Simulation summary

- CdSc4Hf(AsO4)6 [Cm]: DFT-r2SCAN formation energy per atom -2.31 eV/atom
- CuN2O6 [#61], (101) facet: r2SCAN+U+rVV10 γ_surf 0.29 J m-2
- CuGaHg2S4 [#82]: DFT-r2SCAN formation energy per atom -0.46 eV/atom
- CaH6MgRb2 [#123]: DFT-r2SCAN volume per atom 16.0 Å³ per atom
- B2 BeCu, (110) facet, slab: large: DFT-r2SCAN E_ads of H2O (r2SCAN) -0.53 eV
- Lu2O2(CO3) [C2/c], (11-1) surface: DFT-r2SCAN γ_surf 1.25 J m-2
- O2Ti [#12], (201) facet, on: anion: r2SCAN+U anion-site hydrogen adsorption energy ΔE_ads -0.28 eV
- P4Si2W [#194]: DFT-HSE06 computed bandgap 1.08 eV
- Ag3InSb2S6 [R3]: r2SCAN+rVV10 bulk modulus K 30 GPa
- CsIn4Na3Te8 [#124]: r2SCAN+rVV10 bulk modulus K 22 GPa
- CuErO6Y2 [#1]: DFT-r2SCAN (remark: 4f moments left out) magnetic moment 0.00 Bohr magnetons per atom
- AlGeRe [#129]: DFT-r2SCAN volume per atom 14.3 Å³ per atom
- AcNO2Zr [#62]: DFT-r2SCAN bulk modulus K 178 GPa
- Ga2MgSe4 [#164]: r2SCAN+rVV10 magnetic moment 0.00 Bohr magnetons per atom
- MgZn7O8 [P3m1], (10-10) surface: DFT-r2SCAN γ_surf 1.14 J m-2
- IrLaO6Rb3 [#167]: DFT-r2SCAN shear modulus G 26 GPa, E 65 GPa